Calculated properties

At the rev-vdW-DF2//r2SCAN+rVV10 level, Sc(MeCp)3 adsorbed on hydroxylated α-Al2O3(0001), with 15.3 bridging OH per nm² (coverage 0.73 per nm², intact) (remark: not checked against measurements; partly dissociated, with a bond stretched by over 18%) shows an adsorption energy, negative when adsorption is favourable of -0.82 eV.
According to harmonic transition-state theory on r2SCAN+rVV10//rev-vdW-DF2, cleavage of fluorine from surface-bound CH3F, with CH3 and F both staying adsorbed, on TaSi2(10-12) terminated by silicon (remark: the same calculation in rev-vdW-DF2 missed its lab check on barriers) has a log₁₀ of the forward rate constant k_f (s⁻¹) at 200 °C of 4.7, a log₁₀ of the forward rate constant k_f (s⁻¹) at 300 °C of 6.0, a log₁₀ of the forward rate constant k_f (s⁻¹) at 400 °C of 6.9, a log10 of the reverse rate constant in s⁻¹ at 300 °C, per site at unit coverages of -12.4 and a log10 γ at 300 °C, γ = reaction probability per gas-surface collision of -6.1.
According to rev-vdW-DF2, a single Au adatom on TiN(111), with a full layer of NH in the places of the next N (remark: the same calculation in r2SCAN+rVV10 missed its lab check on metal adatoms; an idealized termination) has an E_b of the adatom relative to the free atom (negative = bound) of -1.626 eV.
At the r2SCAN on r2SCAN+rVV10 geometries level, one HCl molecule in hydrogenated amorphous silicon carbide (SiC:H) with 42% H (modelled as Si40C44H60) (at one cell's bottleneck, in a ring of 10 Si and 10 C atoms, centred 1.63 Å from the nearest atom of the undisturbed glass, closest contact H to H 1.46 Å) (remark: not checked against measurements; the glass is a bond-switching model; for the intact gas, which may also react with the glass) shows an activation energy of permeability (peak of the lowest-barrier path across the glass, gas-phase reference) of 2.44 eV and an overall diffusion barrier along the optimal minimum-energy path (MEP) through the glass, referenced to the lowest-energy site of 2.69 eV.